DFT results

Cd5Se3Te2 (Imm2) (+1.6% biaxial strain in the (010) plane) was studied in bond-order (force field) (remark: without LO-TO splitting), where its highest zone-center phonon equals 218 cm⁻¹.
FrRbKNaOBr₂ (No. 44) was studied in PET-MAD-S 1.6+D3(BJ) (machine-learned potential), where its volume equals 32.1 Å³ per atom.
Within r2SCAN+D3(BJ)-ATM, K₂CdSnS₄ (No. 5) (under uniaxial strain of +1.6% in the [010] direction) (remark: without LO-TO splitting) is found to have a highest zone-center phonon of 355 cm⁻¹.
NbO (P4/nmm) was studied in hybrid DFT (HSE06) (remark: without LO-TO splitting), where its highest zone-center phonon equals 539 cm⁻¹.
Within vdW-DF2, BaSrPBr (No. 160) is found to have an electron effective mass of 0.27 electron masses.
Within HISS, TiN ((111) biaxial strain, ε = -2.4%) is found to have a density of states within about 0.2 eV of the Fermi level of 0.294 states/eV per atom, a mean Fermi velocity of 9.872 10⁵ m/s, an energy relative to the unstrained cell of 23.45 meV/atom and a mean in-plane stress, positive in tension of -17.32 GPa.
ordered Sr₀.₅Ca₀.₅Se₃ (No. 81) (using the SrCaS₆ cell parameters) was studied in DFT (r2SCAN) (remark: without LO-TO splitting), where its highest zone-center phonon equals 267 cm⁻¹.
Ti₅VNiPd (No. 25) was studied in DFT (r2SCAN), where its longest distance from Ti to its first shell of neighbours equals 3.043 Å.
Ca₂CdTe₂S (No. 71) (using the Ca₂MgTe₂S cell parameters) was studied in r2SCAN+D4, where its mean electronic relative permittivity equals 6.745 and its long-wavelength refractive index (mean over directions) equals 2.597.
Within DFT (PBEsol), Ga₄Al₂P₃As₃ (No. 115) is found to have a formation energy of -0.40 eV per atom.
clinosafflorite (CoAs₂) (under uniaxial strain of -0.5% in the [010] direction) was studied in LC-ωPBE, where its calculated smallest direct gap equals 3.894 eV. Experiment gives unstrained CoAs2 (P21/c) a band gap of 0.35 eV (thermal gap, approximate).
Ti₃Ge₅As (No. 5) was studied in optPBE-vdW, where its volume equals 16.4 Å³ per atom.
2H-WTe₂ (No. 194) (under uniaxial strain of -1.6% in the [0001] direction) was studied in r2SCAN+rVV10, where its lowest optical phonon at the zone centre (negative if imaginary) equals 24.26 cm⁻¹.
Within DFT (PBEsol), Ti₂N (No. 166) (remark: doubtful: the cell is unstable against strain in DFT) is found to have an elastic constant C11 of 341.2 GPa, an elastic constant C12 of 111.7 GPa, an elastic constant C13 of 92.91 GPa, an elastic constant C33 of 312.0 GPa and an elastic constant C44 of -2.97 GPa.
Within r2SCAN+SOC, Sc₄Pt₃ (No. 166) is found to have a formation energy of -1.21 eV per atom.
MgGaTlSe₂Te₂ (No. 5) (applied [001]–[010] shear of +3%) was studied in AM05, where its calculated band gap equals 0.36 eV.